DFT results

Within r²SCAN+rVV10, the reaction SiCl2(g) + H* → SiHCl2* (insertion in a surface bond) at a surface Si atom on H-terminated Si(111) (A = 1.15 nm² per surface cell) is found to have a d(Si–Si) at the TS (bond formed) of 2.36 Å, a TS distance between the Si and H atoms that become bonded of 1.65 Å, a R(Si-H) in the transition-state geometry, bond broken of 1.84 Å and a lower bound on ν‡ (imaginary mode, absolute value) of 337 1/cm.